[r²SCAN with spin-orbit coupling] Cs5CuBi2 (R-3m): spin splitting at the valence edge in r2SCAN = 0.000 meV, Rashba coefficient of the valence edge in r2SCAN = 0.00 eV Å, spin splitting at the conduction edge in r2SCAN = 0.000 meV, Rashba coefficient of the conduction edge in r2SCAN = 0.00 eV Å, valley splitting of the valence edge in r2SCAN = 0.000 meV